[r2SCAN meta-GGA] AuSrSi3 (I4mm): states at the Fermi level = 0.24 per eV per atom
[r2SCAN meta-GGA] In8Mg3Ba3 (Immm): states at the Fermi level = 0.30 per eV per atom
[r2SCAN+rVV10] Ag2GeTe3 (Imm2): states at the Fermi level = 0.17 per eV per atom
[r2SCAN meta-GGA] TaPt3 (P21/m): states at the Fermi level = 0.32 per eV per atom
[r2SCAN meta-GGA] Y2Co15Cu2 (R-3m): states at the Fermi level = 0.67 per eV per atom
[r2SCAN meta-GGA] Al5Ag4La2 (Immm): states at the Fermi level = 0.27 per eV per atom
[r2SCAN+rVV10] NbCrSe4S (P2_1/m): states at the Fermi level = 0.26 per eV per atom
[r2SCAN meta-GGA] Co3Ir2Pt2 (C2/m): states at the Fermi level = 0.86 per eV per atom
[r2SCAN+rVV10] EuPo (Fm-3m): states at the Fermi level = 0.13 per eV per atom
[r2SCAN meta-GGA] AgPt3Ca6 (P2_1/m): states at the Fermi level = 0.47 per eV per atom
[r2SCAN meta-GGA] PtPdMg2 (I4/mmm): states at the Fermi level = 0.23 per eV per atom
[r2SCAN meta-GGA] GaCo6Mn5 (Cmmm): states at the Fermi level = 0.59 per eV per atom
[r2SCAN meta-GGA] In4Co2Zr4Mg (P2/m): states at the Fermi level = 0.52 per eV per atom
[r2SCAN meta-GGA] Sc2CoGa8 (P4/mmm): states at the Fermi level = 0.32 per eV per atom
[r2SCAN meta-GGA] Sr3Ag3Al8 (Immm): states at the Fermi level = 0.33 per eV per atom
[r2SCAN meta-GGA] Ru2VZr (Fm-3m): states at the Fermi level = 0.55 per eV per atom
[r2SCAN meta-GGA] MnB (I4_1/amd): states at the Fermi level = 0.29 per eV per atom
[r2SCAN meta-GGA] Cu2Mg2Sr (I4/mmm): states at the Fermi level = 0.52 per eV per atom
[r2SCAN meta-GGA] Pd3Fe (Pmmn): states at the Fermi level = 0.42 per eV per atom
[r2SCAN+rVV10] Y2TeS (R3m): states at the Fermi level = 0.088 per eV per atom
[r2SCAN meta-GGA] HoMn2Si2 (I4/mmm): states at the Fermi level = 0.37 per eV per atom
[r2SCAN meta-GGA] Mn6YAs4 (P-6m2): states at the Fermi level = 0.39 per eV per atom
[r2SCAN meta-GGA] SnAu6Pd (P-6m2): states at the Fermi level = 0.31 per eV per atom
[r2SCAN meta-GGA] ZnCo2Ti3 (P4/mmm): states at the Fermi level = 0.49 per eV per atom